Computed values

H-covered Si(001)-2×1, strained by −1.5% in its plane, reaction Ge2H6(g) + H* → GeH3* + GeH4(g) (exchange with a surface group; the molecule's Ge atom gives one of its own H atoms to the leaving group, and takes the surface's) at a surface Si atom, 2.29 nm² cell by ωB97M-V//r2SCAN+rVV10 (remark: not checked against measurements) => adsorption energy before reaction (negative if bound) -0.47 eV, reaction energy (from the separated reactants to the separated products) -0.16 eV, reaction energy (from the separated reactants to the adsorbed products, before desorption) -0.36 eV, desorption energy of the gaseous product 0.20 eV
BH/Ru(0001), slab cell with a surface area of 1.02 nm² by r2SCAN+rVV10//rev-vdW-DF2 => mean formation energy per adsorbate (1.0 per nm², against BH3(g) and H2(g)) -1.84 eV, mean formation energy per adsorbate (5.9 per nm², against BH3(g) and H2(g)) -2.18 eV, mean formation energy per adsorbate (11.8 per nm², against BH3(g) and H2(g)) -2.04 eV, mean formation energy per adsorbate (15.7 per nm², against BH3(g) and H2(g)) -1.91 eV, mean formation energy per adsorbate (16.7 per nm², against BH3(g) and H2(g)) -1.88 eV, mean formation energy per adsorbate (17.7 per nm², against BH3(g) and H2(g)) -1.85 eV
cubic InCu4Mg (F-43m, cubic) by TASK (remark: not checked against measurements) => ballistic conductance per area (across the (001) plane) 0.826 ×10¹⁵ S/m², ballistic conductance per area (across the (110) plane) 0.871 ×10¹⁵ S/m², ballistic conductance per area (across the (111) plane) 0.835 ×10¹⁵ S/m², ballistic conductance per area (mean over all planes) 0.852 ×10¹⁵ S/m²
HfOF2 in the amorphous phase, ligand transfer F* + SiCl4 → Cl* + SiFCl3, which hands Cl to a top Hf atom (originally bonded to 6 F), 1.39 nm² slab cell by rev-vdW-DF2//r2SCAN+rVV10 (remark: not checked against measurements; one site of one small amorphous model) => adsorption energy before reaction (negative if bound) -0.43 eV, reaction energy (from the separated reactants to the separated products) -0.12 eV, reaction energy (from the separated reactants to the adsorbed products, before desorption) -0.43 eV, desorption energy of the gaseous product 0.31 eV, reaction energy (from the separated reactants to the separated products, in the surface's lowest form found) -0.21 eV
amorphous SiO2 surface with 4.1 OH groups per nm², band of the C-C stretch of CH bonded to two C and Hf (the higher in wavenumber of 2 such; 2 modes per cell) at the reacting site after the step O-H* + O-Hf(C5H5)(NMe2)2* → (O)2Hf(C5H5)(NMe2)* + HNMe2 (earlier: HfCp(NMe2)3 binds at O-H and loses NMe2 as HNMe2), 1.5 nm² per periodic cell by r2SCAN+rVV10 (remark: such values missed their lab check in r2SCAN+rVV10; one small patch, and a learned potential made the glass; the product may have lower forms) => harmonic wavenumber (intensity-weighted mean) 1390 cm-1, harmonic wavenumber with D in place of H 1361 cm-1
the reaction Mo(N(CH3)2)4* → Mo(N(CH3)2)3* + N(CH3)2* on Mo(111) by harmonic transition-state theory on optB88-vdW//rev-vdW-DF2 (remark: the same calculation in rev-vdW-DF2 missed its lab check on barriers) => log10 of the forward rate constant in s⁻¹ (200 °C) 12.5, log10 of the forward rate constant in s⁻¹ (300 °C) 12.6, log10 of the forward rate constant in s⁻¹ (400 °C) 12.6, log10 of the backward rate constant in s⁻¹ (300 °C, per site at unit coverages) -15.0, log10 of the reaction probability per collision from the gas (300 °C) 0.0
reconstructed clean β-Si3N4(0001) surface after replacement of 0.7 N atoms per nm² with 3 Cl each, 1.50 nm² slab cell by r2SCAN+rVV10 (remark: a rebuilt layer, which a real surface needn't reach) => shift of the vacuum level from the unmodified surface (against the potential deep in the slab) 0.17 eV
gaseous PHF, name: fluorohydridophosphorus by ωB97M-V//ωB97X-D3(BJ) => P 3p share of the orbital emptied by vertical ionization 89 %, F 2p share of the orbital emptied by vertical ionization 10 %, root-mean-square radius of the orbital emptied by vertical ionization 1.4 Å